First-principles data

| Compound | Space group | Theory | V/N [Å³/atom] |
|---|---|---|---|
| rhombohedral NaCdF3 | R3c, #161 | DFT-HSE06 | 14.6 |